First-principles data

Task: estimate the HSE06 on r2SCAN geometries result for In2O3 (Ia-3) with W on 6.25% of the In sites (1.9×10²¹ cm⁻³) (periodic array of neutral dopants, site beside 6 O, at the undoped r2SCAN lattice, site symmetry 2, no spin-orbit coupling) (remark: not checked against measurements; another form is close in energy, and other methods may prefer it).
Answer: share of the conduction band edge on W 6.0 % and spin splitting of the conduction band edge (minority minus majority) -0.095 eV